With HSE06 on r²SCAN geometries, we obtain for an O atom (bonded to 3 Ga; 3.33 Å from the defect) at interstitial H (charge -1; as a hydroxyl; nearest metals Ga at 2.4 Å, Ga at 2.5 Å, Ga at 2.6 Å, Ga at 2.6 Å and Ga at 2.9 Å) in Ga2O3 with an amorphous structure (remark: such values missed their lab check; a learned potential made the glass; metals trap two of the electrons; includes a lasting rearrangement of the glass) a ¹⁷O C_Q of 6.97 MHz. Calculations on an O atom (bonded to 4 In; 2.98 Å from the defect) at an O vacancy (charge 0; the missing O was bonded to 4 In; nearest metals In at 2.0 Å, In at 2.1 Å, In at 2.3 Å, In at 2.8 Å and In at 3.4 Å) in amorphous In2O3 with DFT (r2SCAN) (remark: such values missed their lab check; a learned potential made the glass; the structure isn't a minimum in HSE06; it may ionize in a larger cell) yield a ¹⁷O C_Q of -2.47 MHz and a η_Q of 0.16. With LAK on r²SCAN geometries, we obtain for an O atom (bonded to 1 Ga and 2 Zn; 3.86 Å from the defect) at interstitial H (charge -1; as a hydroxyl; nearest metals Zn at 2.6 Å, Ga at 2.6 Å, Zn at 2.7 Å, Zn at 2.8 Å and Ga at 2.9 Å) in amorphous Ga-Zn-O with Ga:Zn = 1:1 (remark: such values missed their lab check; a learned potential made the glass; metals trap two of the electrons) a ¹⁷O C_Q of 4.68 MHz. With DFT (r2SCAN), we obtain for an O atom (bonded to 2 In, 1 Ga and 1 Zn; 3.31 Å from the defect) at interstitial H (charge +1; as a hydroxyl; nearest metals Ga at 2.4 Å, Ga at 2.7 Å, Ga at 2.7 Å, Ga at 3.4 Å and In at 3.5 Å) in amorphous In-Ga-Zn oxide (In:Ga:Zn = 2:3:1) (remark: such values missed their lab check; a learned potential made the glass) a ¹⁷O C_Q of -3.67 MHz and a η_Q of 0.44. Calculations on an O atom (bonded to 1 In, 2 Ga and 1 Zn; 3.82 Å from the defect) at interstitial H (charge -1; as a hydroxyl; nearest metals Ga at 2.3 Å, Ga at 2.3 Å, Zn at 2.8 Å, Zn at 3.0 Å and In at 3.0 Å) in amorphous In-Ga-Zn-O (In:Ga:Zn = 1:2:1) with HSE06 on r²SCAN geometries (remark: such values missed their lab check; a learned potential made the glass; metals trap two of the electrons, and in HSE06 such forms are almost never as stable as charge +1; includes a lasting rearrangement of the glass) yield a ¹⁷O C_Q of -3.84 MHz. Calculations on an O atom (bonded to 1 Ga and 3 Zn; 3.96 Å from the defect) at an O vacancy holding one H (charge +1; as H on metal; the missing O was bonded to 1 Ga and 3 Zn; nearest metals Ga at 1.7 Å, Zn at 2.0 Å, Zn at 2.1 Å, Zn at 2.6 Å and Zn at 3.4 Å) in amorphous In-Ga-Zn-O (In:Ga:Zn = 1:3:6) with LAK on r²SCAN geometries (remark: such values missed their lab check; a learned potential made the glass; the sign means little, as η is near 1) yield a ¹⁷O C_Q of -2.63 MHz. Calculations on an O atom (bonded to 3 In and 1 Ga; 3.45 Å from the defect) at an O vacancy holding one H (charge -1; as H on metal; the missing O was bonded to 1 In, 2 Ga and 1 Zn; nearest metals Zn at 1.9 Å, Ga at 1.9 Å, In at 2.5 Å, Ga at 2.9 Å and Ga at 3.1 Å) in amorphous InGaZnO4 with LAK on r²SCAN geometries (remark: such values missed their lab check; a learned potential made the glass; it may ionize in a larger cell; metals trap two of the electrons, and in HSE06 such forms are almost never as stable as charge +1; includes a lasting rearrangement of the glass; the sign means little, as η is near 1) yield a ¹⁷O C_Q of 2.64 MHz. Calculations on an O atom (bonded to 3 Ga; 2.96 Å from the defect) at an O vacancy with one H 2.5 Å away (charge +1; as H on metal; the missing O was bonded to 3 Ga; the metals nearest to the vacant site are Ga at 1.8 Å, Ga at 2.2 Å, Ga at 2.3 Å, Zn at 2.8 Å and Ga at 3.1 Å) in amorphous In-Ga-Zn-O (In:Ga:Zn = 1:4:1) with HSE06 on r²SCAN geometries (remark: such values missed their lab check; a learned potential made the glass) yield a ¹⁷O C_Q of 6.48 MHz. With HSE06 on r²SCAN geometries, we obtain for an O atom (bonded to 1 Ga and 3 Zn; 3.40 Å from the defect) at an O vacancy (charge 0; the missing O was bonded to 4 Zn; nearest metals Zn at 1.6 Å, Zn at 1.7 Å, Zn at 1.9 Å, Zn at 2.4 Å and Zn at 3.1 Å) in amorphous Ga-Zn-O with Ga:Zn = 1:5 (remark: such values missed their lab check; a learned potential made the glass) a ¹⁷O C_Q of 5.17 MHz. Calculations on an O atom (bonded to 2 In and 1 Ga; 3.49 Å from the defect) at interstitial H (charge -1; as a hydroxyl; nearest metals Ga at 2.4 Å, In at 2.6 Å, Ga at 2.7 Å, Ga at 2.9 Å and Ga at 2.9 Å) in amorphous In-Ga-O with In:Ga = 1:5 with LAK on r²SCAN geometries (remark: such values missed their lab check; a learned potential made the glass; metals trap two of the electrons, and in HSE06 such forms are almost never as stable as charge +1) yield a ¹⁷O C_Q of 3.57 MHz. Calculations on an O atom (bonded to 2 In and 2 Zn at 1.95 to 2.31 Å) in amorphous In-Zn-O with In:Zn = 1:2 (no defects, quench #3) with LAK on r²SCAN geometries (remark: such values missed their lab check; a learned potential made the glass) yield a ¹⁷O C_Q of 2.40 MHz. Calculations on an O atom (bonded to 2 In and 1 Zn; 3.56 Å from the defect) at interstitial H (charge +1; as a hydroxyl; nearest metals In at 2.5 Å, In at 2.6 Å, Zn at 2.7 Å, In at 2.8 Å and Zn at 2.9 Å) in amorphous In-Zn-O with In:Zn = 2:1 with HSE06 on r²SCAN geometries (remark: such values missed their lab check; a learned potential made the glass) yield a ¹⁷O C_Q of 3.87 MHz. With DFT (r2SCAN), we obtain for an O atom (bonded to 1 In and 2 Ga; 2.50 Å from the defect) at an O vacancy (charge +2; the missing O was bonded to 1 In and 2 Ga; nearest metals In at 1.9 Å, Ga at 2.2 Å, Ga at 2.7 Å, Ga at 3.4 Å and Ga at 3.5 Å) in amorphous In-Ga-Zn oxide (In:Ga:Zn = 3:2:1) (remark: such values missed their lab check; a learned potential made the glass; includes a lasting rearrangement of the glass) a ¹⁷O C_Q of 5.02 MHz and a η_Q of 0.62. Calculations on an O atom (bonded to 2 In and 1 Ga at 1.79 to 2.23 Å) in amorphous In-Ga-O with In:Ga = 1:2 (no defects, quench #4) with r²SCAN with semicore states (remark: such values missed their lab check; a learned potential made the glass) yield a ¹⁷O C_Q of 5.33 MHz. Calculations on an O atom (bonded to 4 Zn; 2.65 Å from the defect) at an O vacancy with one H 3.9 Å away (charge -1; as H on metal; the missing O was bonded to 1 In and 3 Zn; the metals nearest to the vacant site are Zn at 1.5 Å, Zn at 1.7 Å, Zn at 1.8 Å, Zn at 2.6 Å and Zn at 2.9 Å) in amorphous In-Zn-O with In:Zn = 1:3 with LAK on r²SCAN geometries (remark: such values missed their lab check; a learned potential made the glass; metals trap two of the electrons, and in HSE06 such forms are almost never as stable as charge +1) yield a ¹⁷O C_Q of 3.85 MHz. Calculations on an O atom (bonded to 3 Ga and 1 Zn; 3.73 Å from the defect) at an O vacancy holding one H (charge +1; as H on metal; the missing O was bonded to 3 Ga; nearest metals Ga at 1.7 Å, Ga at 2.3 Å, Ga at 2.5 Å, Ga at 2.9 Å and Ga at 3.3 Å) in amorphous Ga-Zn-O with Ga:Zn = 5:1 with DFT (r2SCAN) (remark: such values missed their lab check; a learned potential made the glass) yield a ¹⁷O C_Q of 3.21 MHz and a η_Q of 0.32. With HSE06 on r²SCAN geometries, we obtain for an O atom (bonded to 2 In and 2 Ga; 3.63 Å from the defect) at an O vacancy holding one H (charge -1; as H on metal; the missing O was bonded to 2 In and 1 Ga; nearest metals Ga at 1.5 Å, In at 2.0 Å, In at 2.6 Å, In at 3.2 Å and Ga at 3.2 Å) in amorphous In-Ga-O with In:Ga = 2:1 (remark: such values missed their lab check; a learned potential made the glass; it may ionize in a larger cell; metals trap two of the electrons, and in HSE06 such forms are almost never as stable as charge +1; the sign means little, as η is near 1) a ¹⁷O C_Q of 2.21 MHz. With LAK on r²SCAN geometries, we obtain for an O atom (bonded to 1 In, 1 Ga and 2 Zn at 1.95 to 2.09 Å) in amorphous In-Ga-Zn-O (In:Ga:Zn = 1:1:2) (no defects, quench #8) (remark: such values missed their lab check; a learned potential made the glass) a ¹⁷O C_Q of 2.23 MHz. Calculations on an O atom (bonded to 1 In and 3 Zn; 2.70 Å from the defect) at an O vacancy (charge 0; the missing O was bonded to 1 In and 3 Zn; nearest metals In at 2.1 Å, Zn at 2.2 Å, Zn at 2.5 Å, Zn at 2.7 Å and Zn at 3.1 Å) in amorphous In-Zn oxide (In:Zn = 1:5) with DFT (r2SCAN) (remark: such values missed their lab check; a learned potential made the glass; it may ionize in a larger cell) yield a ¹⁷O C_Q of -1.86 MHz and a η_Q of 0.60. With DFT (r2SCAN), we obtain for an O atom (neighbours In at 2.09 Å (which has 5 O), In at 2.12 Å (5 O), In at 2.24 Å (6 O), In at 2.50 Å (5 O); 2.54 Å from the defect) at interstitial H (charge -1; as H on metal; nearest metals In at 1.8 Å, In at 2.2 Å, In at 2.8 Å, In at 3.0 Å and In at 3.3 Å) in amorphous In-Zn-O with In:Zn = 5:1 (remark: such values missed their lab check; a learned potential made the glass; the structure isn't a minimum in HSE06; usually not the lowest form at this charge; the sign means little, as η is near 1) a ¹⁷O C_Q of -3.42 MHz and a η_Q of 0.95. Calculations on an O atom (bonded to 2 In, 1 Ga and 1 Zn; 2.66 Å from the defect) at an O vacancy holding two H (charge 0; as two H on metals; the missing O was bonded to 2 In and 2 Zn; nearest metals In at 2.2 Å, In at 2.2 Å, Zn at 2.4 Å, Zn at 3.1 Å and Zn at 3.1 Å) in amorphous In-Ga-Zn-O (In:Ga:Zn = 2:1:3) with DFT (r2SCAN) (remark: such values missed their lab check; a learned potential made the glass) yield a ¹⁷O C_Q of -2.63 MHz and a η_Q of 0.29. Calculations on an O atom (bonded to 3 Ga at 1.84 to 1.89 Å) (the lower in coupling of 2 such) in amorphous Ga-Zn-O with Ga:Zn = 2:1 (no defects, quench #3) with LAK on r²SCAN geometries (remark: such values missed their lab check; a learned potential made the glass) yield a ¹⁷O C_Q of 5.11 MHz. Calculations on an O atom (of a hydroxyl; neighbours In at 2.20 Å (which has 6 O), In at 2.22 Å (6 O), In at 2.37 Å (6 O); H at 1.020 Å; 1.02 Å from the defect) at interstitial H (charge -1; as a hydroxyl; nearest metals In at 2.5 Å, In at 2.5 Å, In at 2.7 Å, Zn at 2.8 Å and In at 2.9 Å) in amorphous In-Zn-O with In:Zn = 1:1 with DFT (r2SCAN) (remark: such values missed their lab check; a learned potential made the glass; it may ionize in a larger cell; metals trap two of the electrons, and in HSE06 such forms are almost never as stable as charge +1) yield a ¹⁷O C_Q of -4.63 MHz and a η_Q of 0.24. With HSE06 on r²SCAN geometries, we obtain for an O atom (bonded to 2 In and 1 Ga; 3.48 Å from the defect) at interstitial H (charge -1; as a hydroxyl; nearest metals Ga at 2.4 Å, In at 2.5 Å, In at 2.6 Å, Ga at 2.9 Å and In at 3.1 Å) in amorphous In-Ga-Zn-O (In:Ga:Zn = 3:1:1) (remark: such values missed their lab check; a learned potential made the glass; it may ionize in a larger cell; metals trap two of the electrons, and in HSE06 such forms are almost never as stable as charge +1; includes a lasting rearrangement of the glass) a ¹⁷O C_Q of 5.50 MHz.